DFT results

[transition-state theory on ωB97M-V//r2SCAN+rVV10] SiO2(101) (α-cristobalite, OCH3 coverage 4.9 nm⁻²), (dimethylamino)trimethylsilane adsorbed, 1.63 nm² cell, gas at 10 Pa (remark: not checked against measurements; a lower, reacted state exists): log10 of the equilibrium fractional coverage by the intact molecule, ignoring reactions (250 °C) = -9.1